anti-K2NiF4-type OSb₂Sr₄; diffusion Monte Carlo on cohesion (with LDA's fixed nodes); cohesive energy E_coh from diffusion quantum Monte Carlo 3.88 eV/atom
BrI in Cmcm, orthorhombic; diffusion Monte Carlo on cohesion (with LDA's fixed nodes); cohesive energy E_coh from diffusion quantum Monte Carlo 1.35 eV/atom